Simulation summary

Compound & Case & Functional & Remark & Initial-state term of ΔEB(Hf 4f) relative to the same atom in the defect-free model [eV] \\
\hline
layer of (001)-oriented m-HfO2 with an amorphous SiO2 underlayer & Hf atom (bonded to 6 O at 2.04 to 2.17 Å; 2.2 Å from the defect's centre; 6.2 Å into the monoclinic HfO2 from the other interface) at an O vacancy (charge +1; spin moment 1 μB; 5.9 Å into the monoclinic HfO2 from the interface) in a stack & PBEsol ΔSCF on HSE06 geometries & atoms' shifts narrowly missed their lab check; one small model of the interface; the frozen core made Hf's shifts 21% too large in test molecules & 0.33 \\